Task: estimate the transition-state theory on optB88-vdW//r2SCAN+rVV10 result for the reaction [C4H9S]* + Si2Cl6 → Cl* + [C4H9S]Si(SiCl3)Cl2 at a full inhibitor layer of butanethiol (bound by BuSH → C4H9S* + ½ H2; 5.6 per nm²), less one molecule per cell, on clean TiN (100) facet (10 Pa gas pressure, 1.78 nm² cell) (remark: not checked against measurements; other bonds change too; the reference layer relaxed to a lower form; with estimated vibrations).
Answer: log10 of the site-normalised net rate (s⁻¹) at 250 °C, parallel reactions not considered -16.0, log10 of the site-normalised net rate (s⁻¹) at 400 °C, parallel reactions not considered -12.8 and log10 of the site-normalised net rate (s⁻¹) at 550 °C, parallel reactions not considered -10.6

Task: estimate the transition-state theory on rev-vdW-DF2//r2SCAN+rVV10 result for the reaction Hf(MeCp)2Me2 → Hf(MeCp)Me2* + MeCp* (Hf(MeCp)2Me2 = dimethylbis(methylcyclopentadienyl)hafnium) at a full inhibitor layer of butanethiol (bound by BuSH → C4H9S* + ½ H2; 5.7 per nm²), less one molecule per cell, on bare ruthenium(0001) (10 Pa gas pressure, 1.57 nm² cell) (remark: not checked against measurements; from a constrained structure, not a true saddle; the final products' energy is unknown; with estimated vibrations).
Answer: log10 of the site-normalised net rate (s⁻¹) at 150 °C, parallel reactions not considered -62.8, log10 of the site-normalised net rate (s⁻¹) at 250 °C, parallel reactions not considered -51.3 and log10 of the site-normalised net rate (s⁻¹) at 350 °C, parallel reactions not considered -43.5

Q: What does transition-state theory on HSE06-D3(BJ)//r2SCAN+rVV10 give for the reaction O-H* + MoO2Cl2 → O-MoO2Cl* + HCl on rutile SnO2(110) with 4.7 nm⁻² terminal OH and 4.7 nm⁻² bridging OH (10 Pa gas pressure, 1.29 nm² cell) (remark: r2SCAN+rVV10 missed its lab check on sticking probabilities; sensitive to the slab's thickness)?
A: The log10 of the site-normalised net rate (s⁻¹) at 150 °C, parallel reactions not considered is 4.2, the log10 of the site-normalised net rate (s⁻¹) at 250 °C, parallel reactions not considered is 3.8, the log10 of the site-normalised net rate (s⁻¹) at 350 °C, parallel reactions not considered is 3.3 and the log10 of the site-normalised net rate (s⁻¹) at 450 °C, parallel reactions not considered is 2.9.

Task: estimate the transition-state theory on rev-vdW-DF2//r2SCAN+rVV10 result for the reaction Ru(tmm)(CO)3 → RuC7H6O3* (in which the surface's O-H bond parts; Ru(tmm)(CO)3 = tricarbonyl(trimethylenemethane)ruthenium) at a full inhibitor layer of (dimethylamino)trimethylsilane (bound by SiMe3(NMe2) + H* → SiC3H9* + C2H7N; 3.1 per nm²) on hydroxylated m-HfO2(-111) (2.3 terminal OH/nm², 2.3 bridging OH/nm²) (10 Pa gas pressure, 1.31 nm² cell) (remark: not checked against measurements; a higher saddle may lie on the way; other bonds change too; the product can fall back, so it assumes a further step that takes 1 s; with estimated vibrations).
Answer: log10 of the site-normalised net rate (s⁻¹) at 150 °C, parallel reactions not considered -52.4, log10 of the site-normalised net rate (s⁻¹) at 250 °C, parallel reactions not considered -45.3 and log10 of the site-normalised net rate (s⁻¹) at 350 °C, parallel reactions not considered -40.4

Task: estimate the transition-state theory on ωB97M-V//r2SCAN+rVV10 result for the reaction O-H* + CoCp(CO)2 → O-Co(CO)2* + CpH (CoCp(CO)2 = dicarbonyl(cyclopentadienyl)cobalt) at a full inhibitor layer of bis(dimethylamino)dimethylsilane (bound by SiMe2(NMe2)2 + H* → SiC4H12N* + C2H7N; 2.1 per nm²), less one molecule per cell, on amorphous SiO2 with 4.1 OH per nm² (1.45 nm² cell, gas at 10 Pa) (remark: not checked against measurements; one patch of a glass that a learned potential made; the reference layer relaxed to a lower form; the slab has a lower form; with estimated vibrations).
Answer: log10 of the site-normalised net rate (s⁻¹) at 150 °C, parallel reactions not considered -19.8, log10 of the site-normalised net rate (s⁻¹) at 250 °C, parallel reactions not considered -16.1 and log10 of the site-normalised net rate (s⁻¹) at 350 °C, parallel reactions not considered -13.5

Task: estimate the transition-state theory on optB88-vdW//r2SCAN+rVV10 result for the reaction SiMe2Cl2 → C2H5Cl2Si* + H* (by C-H scission; SiMe2Cl2 = dichlorodimethylsilane) on bare copper(111) (10 Pa gas pressure, 0.88 nm² cell) (remark: r2SCAN+rVV10 missed its lab check on sticking probabilities; assumes that the H is carried off; with estimated vibrations).
Answer: log10 of the site-normalised net rate (s⁻¹) at 150 °C, parallel reactions not considered -12.1, log10 of the site-normalised net rate (s⁻¹) at 250 °C, parallel reactions not considered -9.7, log10 of the site-normalised net rate (s⁻¹) at 350 °C, parallel reactions not considered -8.1 and log10 of the site-normalised net rate (s⁻¹) at 450 °C, parallel reactions not considered -6.8

Q: What does transition-state theory on r2SCAN+rVV10 give for the reaction [C6H5N]H* + Ru(EtCp)2 → [C6H5N]Ru(EtCp)* + EtCpH (Ru(EtCp)2 = bis(ethylcyclopentadienyl)ruthenium) at a full inhibitor layer of aniline (bound by aniline + OH* → C6H6N* + H2O; 2.7 per nm²), less one molecule per cell, on Mo native oxide, modeled as a-MoO3 with 4.1 OH/nm² (10 Pa gas pressure, 1.46 nm² cell) (remark: not checked against measurements; one patch of a glass that a learned potential made; other bonds change too; with estimated vibrations)?
A: The log10 of the site-normalised net rate (s⁻¹) at 150 °C, parallel reactions not considered is -17.7, the log10 of the site-normalised net rate (s⁻¹) at 250 °C, parallel reactions not considered is -14.6 and the log10 of the site-normalised net rate (s⁻¹) at 350 °C, parallel reactions not considered is -12.5.

Q: What does transition-state theory on rev-vdW-DF2//r2SCAN+rVV10 give for the reaction [C6H5N]H* + SiH3(NSi2H6) → [C6H5N]SiH3* + disilazane at a full inhibitor layer of aniline (bound by aniline → C6H6N* + ½ H2; 2.7 per nm²) on bare tungsten(110) (10 Pa gas pressure, 1.48 nm² cell) (remark: not checked against measurements; from a constrained structure, not a true saddle; other bonds change too; with estimated vibrations)?
A: The log10 of the site-normalised net rate (s⁻¹) at 150 °C, parallel reactions not considered is -2.0, the log10 of the site-normalised net rate (s⁻¹) at 250 °C, parallel reactions not considered is -2.5 and the log10 of the site-normalised net rate (s⁻¹) at 350 °C, parallel reactions not considered is -2.8.